DFT results

| compound | symmetry | method | formation energy per atom [eV/atom] |
|---|---|---|---|
| orthorhombic TaNi₅ | No. 65 | DFT (PBEsol) | -0.3 |